Computed values

| compound | space group | system | method | remark | result |
|---|---|---|---|---|---|
| an extra Hf atom in amorphous Ni55W45 | - | relaxed from the largest voids, mean over sites | r2SCAN | a learned potential made the glass | Q_B(Hf) at the TS of the lowest-E_a hop 1.46 e; V_B(Hf) at the TS of the lowest-E_a hop 13.0 Å³; magnetic moment on Hf at the transition state for the lowest-energy-barrier hop 0 μ_B; d_min(Hf–X), X = any atom, at the lowest-energy-barrier saddle point 2.47 Å |
| amorphous phase of In-Ga-Zn-O with 1:1:4 cation stoichiometry | - | Zn atom (bonded to 4 O at 1.91 to 2.09 Å) (the lower in coupling of 2 such), pristine structure from quench run 6 | r2SCAN | such values missed their lab check; a learned potential made the glass | C_Q(⁶⁷Zn) 22.8 MHz; quadrupole asymmetry parameter η 0.21 |
| antipolar Pbca ZrO2 (201) slab in vacuum (8 cation layers) | - | hkl in the 10.1 × 5.3 × 5.1 Å cell setting, 6 H2O/75 Å² adsorbed on each face | LDA on r2SCAN+rVV10 geometries | the same calculation in r2SCAN+rVV10 missed its lab check | specific surface energy (mean of both faces, relative to the crystal and free H2O at 0 K) -0.45 J m⁻²; integral adsorption energy per H2O, starting from the uncovered film (negative for exothermic uptake) -1.669 eV |
| cubic yttrium sesquioxide | Ia-3, #206 | Al_Y–F_O center, ground-state configuration in each charge state | DD-r2SCAN | not checked against measurements | trace of the relaxation volume tensor for q = +1, E_F at the VBM -13.2 Å³; relaxation volume ΔV_rel of the +1 charge state, Fermi energy at the conduction band edge -8.6 Å³; lower bound over defect orientations of the formation energy change per unit tensile biaxial strain in the (001) plane, charge +1, Fermi level at VBM 110 meV/%; maximum dE_f/dε over defect orientations for biaxial tensile strain in the (001) plane, q = +1, E_F at the VBM 140 meV/%; rate of change of the formation energy with uniaxial-stress tensile strain along [110], q = +1, Fermi energy at the valence band edge, lowest value over orientations 22 meV/%; upper limit over orientations of the formation energy vs. tensile strain slope, uniaxial stress along [110], charge +1, Fermi energy at the valence band edge 66 meV/% |
| H_Si defect 0.7 Å beneath the Si/Ti-terminated (210) surface of TiSi | - | axes b < c < a, H sits at the side of the vacancy, whose formation is included | rev-vdW-DF2 | this method missed its lab check on pure metals | ΔE_sub for H replacing Si, gas-phase ½ H2 and solid Si references 2.08 eV; segregation energy relative to the equivalent site 5.0 Å below the surface (negative if this site is favored) 0.24 eV |
| amorphous indium-zinc oxide (1:1 In:Zn) | - | Zn atom (bonded to 4 O; 3.56 Å from the defect) at interstitial H (charge -1; as H on metal; nearest metals In at 1.8 Å, In at 1.9 Å, Zn at 2.9 Å, Zn at 3.0 Å and Zn at 3.2 Å) | LAK on r2SCAN geometries | such values missed their lab check; a learned potential made the glass; usually not the lowest form at this charge | C_Q(⁶⁷Zn) 23.8 MHz |
| hafnon (hafnium(IV) silicate) | - | Ni_Hf center, charge -1, spin 3/2, about Cs symmetry, nucleus: Si with 4 O at 1.62 Å, 2.82 Å from the atom with the most spin | HSE06 | - | net spin within the atom's Voronoi cell -0.001 electrons; s-orbital spin population in the atom's PAW sphere -0.002 electrons; d-projected spin magnetization within the atom's PAW sphere -0.001 electrons |
| monoclinic HfO2 | P21/c | W on Hf's site next to interstitial O, charge +1, spin 1/2, about C1 symmetry, nucleus: Hf with 7 O at 2.05 to 2.27 Å, 3.05 Å from the atom with the most spin | r2SCAN on HSE06 geometries | this charge is never the stable one; the isotropic part lacks core polarization | A_iso(¹⁷⁷Hf) -10.6 MHz; ¹⁷⁷Hf dipolar HFC A_dip (A∥ = A_iso + 2A_dip) -0.36 MHz |
| GaN(10-10) surface with one NH2 on every surface Ga atom and one H on every surface N atom | - | etch step *Ga + *NH + HCl(g) + H2O(g) → *Ga-Cl + *NH-H + H2O(g) (HCl splitting its H-Cl bond over Ga and NH, with H2O as the proton's relay), 0.99 nm² slab model | r2SCAN+rVV10 | - | d(Ga–Cl) of the new bond in the product 2.45 Å; d(N–H) of the new bond in the product 1.02 Å |
| P42/nmc tetragonal ZrO2:(Sc,Cl), Sc on 6.25% of cation sites, Cl on 3.12% of anion sites | - | unstressed, disorder represented by a single Zr30Sc2O62Cl2 quasirandom cell | r2SCAN+rVV10 | not checked against measurements; the tetragonal cell is distorted, and is tetragonal only on average | minimum pseudocubic lattice parameter 5.114 Å; intermediate-length cell edge in the pseudocubic setting 5.130 Å; max(a_pc, b_pc, c_pc) 5.262 Å |
| amorphous Ga-Zn oxide (Ga:Zn = 5:1) | - | O atom (bonded to 3 Ga; to 4 Ga without the defect; 2.93 Å from the defect) at an O vacancy with one H 2.1 Å away (charge -1; as H on metal; the missing O was bonded to 3 Ga; the metals nearest to the vacant site are Ga at 1.5 Å, Ga at 1.7 Å, Ga at 2.5 Å, Ga at 3.5 Å and Zn at 3.5 Å) | LAK on r2SCAN geometries | such values missed their lab check; a learned potential made the glass; metals trap two of the electrons | C_Q(¹⁷O) 3.73 MHz |
| 2H-molybdenum(IV) telluride | P63/mmc, #194 | La_Mo center | r2SCAN+rVV10 | this charge state isn't settled | d_min(La–Te), q = 0 3.01 Å; displacement of La from the lattice site in charge state 0 0.04 Å; d_min(La–Te), q = -1 3.01 Å; displacement of La from the lattice site in charge state -1 0.03 Å |
| bare In0.5Ga0.5As(110) | - | O atom (bonded to Ru) of intact adsorbed RuO4, coverage 0.69 per nm² | HSE06 ΔSCF on r2SCAN+rVV10 geometries | not checked against measurements; the alloy is an ordered stand-in; a bond of the surface opens; less sure, as electrons probably drifted into a level that the hole pulls down | chemical shift ΔE_b of the oxygen 1s binding energy relative to oxygen bonded to ruthenium in RuO4 vapour -3.34 eV |
| β-Ga2O3 | C2/m | Ca on Ga's site next to Li on Ga's site, charge 0, spin 1/2, on the Ga site with 4 O at a mean 1.84 Å and the Ga site with 6 O at a mean 2.00 Å, about C1 symmetry, nucleus: O with 1 O at 1.31 Å, 1 Ga at 2.18 Å and 1 Ca at 2.43 Å, with the most spin | r2SCAN on HSE06 geometries | - | ¹⁷O quadrupolar coupling constant C_Q 15.1 MHz; net spin within the atom's Voronoi cell 0.511 electrons |
| amorphous In-Ga-Zn oxide (In:Ga:Zn = 10:1:1) | - | O atom (bonded to 4 In; 2.92 Å from the defect) at an O vacancy with one H 3.3 Å away (charge -1; as H on metal; the missing O was bonded to 2 Ga and 1 Zn; the metals nearest to the vacant site are Ga at 1.6 Å, In at 2.0 Å, Ga at 2.2 Å, Zn at 3.3 Å and In at 3.7 Å) | HSE06 on r2SCAN geometries | such values missed their lab check; a learned potential made the glass; it may ionize in a larger cell; metals trap two of the electrons, and in HSE06 such forms are almost never as stable as charge +1; includes a lasting rearrangement of the glass; the sign means little, as η is near 1 | C_Q(¹⁷O) -2.05 MHz |
| α-cristobalite SiO2(101) with 4.9 single silanols per nm² | - | band of the Si-O stretch of OH bonded to Hf and Si (mixed with the torsion of OH bonded to Si; 2 modes per cell) at the reacting site before the step Hf-O-H* + TiCl4 → Hf-O-TiCl3* + HCl (earlier: HfCl4 binds at O-H and loses Cl as HCl, then H2O replaces the grafted group's Cl with OH, releasing HCl (three times)), 1.6 nm² cell | PBEsol | - | average bond length for the stretching mode 1.679 Å |